DFT results

BaIn2S2Se2 [Cccm] by HSE => calculated minimum direct band gap 3.013 eV
CsRbHOBr [P1], on the lattice of CsRbHOCl by HSE => calculated minimum direct band gap 4.908 eV
Rb2LiTeH [P4/mmm] by HSE => calculated minimum direct band gap 2.296 eV
Al2SSe2 [I41md] by r²SCAN+D4 => calculated minimum direct band gap 3.078 eV